Computed values

| Formula | Symmetry | Case | Theory | Calculated bandgap energy [eV] |
|---|---|---|---|---|
| zirconium platinum sulfide ZrPt2S6 | C2/m, No. 12 | -0.5% [010] uniaxial strain | vdW-DF-cx | 0.91 |